Simulation summary

Calculations on AlMoNb₂ [#225] with hybrid DFT (HSE06) yield a density of states N(E) averaged over approximately E_F ± 0.4 eV of 0.742 states/eV per atom. With HISS, we obtain for Ti₂LuMg₃N₃O₃ [#12] a density of states N(E) averaged over approximately E_F ± 0.4 eV of 0.157 states/eV per atom. Calculations on Ni12MgSi3 [P4/mmm] with hybrid DFT (HSE06) yield a density of states N(E) averaged over approximately E_F ± 0.4 eV of 0.218 states/eV per atom, a spin polarisation in the vicinity of the Fermi level of 23.53 % and a largest on-site spin moment of 0.714 μB. Calculations on WRuO₅ [#15] (using the TaWO₅ cell parameters) with TASK yield a density of states N(E) averaged over approximately E_F ± 0.4 eV of 0.496 states/eV per atom. Calculations on Y₄SiPTeSe [#10] with r2SCAN+SOC yield a density of states N(E) averaged over approximately E_F ± 0.4 eV of 0.262 states/eV per atom. With r2SCAN+D3(BJ), we obtain for Sn₃VSe₈ [#164] (biaxial ε_∥ = -2.25%, (0001) plane) a density of states N(E) averaged over approximately E_F ± 0.4 eV of 0.261 states/eV per atom, a spin polarisation in the vicinity of the Fermi level of 63.33 % and a largest on-site spin moment of 1.515 μB. With DFT (r2SCAN), we obtain for NiInF₆ [#148] ((101̄1)-layered antiferromagnetic order) a density of states N(E) averaged over approximately E_F ± 0.4 eV of 0.326 states/eV per atom and a largest on-site spin moment of 0.958 μB. With DFT (r2SCAN), we obtain for PdCaGe [#14] (using the CaPdSi cell parameters) a density of states N(E) averaged over approximately E_F ± 0.4 eV of 0.375 states/eV per atom, a shear modulus (VRH average) of 30.98 GPa, a Young's modulus (Voigt–Reuss–Hill average) of 82.54 GPa, a polycrystalline Poisson's ratio ν (Hill average) of 0.332, a longitudinal sound velocity v_l (polycrystalline) of 4.462 km s⁻¹ and an aggregate shear-wave velocity V_S of 2.237 km s⁻¹. Calculations on TaFeB2 [Pnma] (on the lattice of MoFeB2) with DFT (PBEsol) yield a density of states N(E) averaged over approximately E_F ± 0.4 eV of 0.580 states/eV per atom. With DFT (PBEsol), we obtain for Pd₆TaSc [#65] a density of states N(E) averaged over approximately E_F ± 0.4 eV of 0.499 states/eV per atom and a total energy with respect to the P4/mmm-ordered phase of 0.845 meV atom⁻¹. Calculations on Fe₂NbSr₃Se₉ [#164] with DFT (PBEsol) yield a density of states N(E) averaged over approximately E_F ± 0.4 eV of 0.702 states/eV per atom, a spin polarisation in the vicinity of the Fermi level of -33.70 % and a largest on-site spin moment of 2.604 μB. With SOGGA, we obtain for CuLa₂P₂O [#12] (biaxial ε_∥ = -1.5%, (001) plane) a density of states N(E) averaged over approximately E_F ± 0.4 eV of 0.172 states/eV per atom.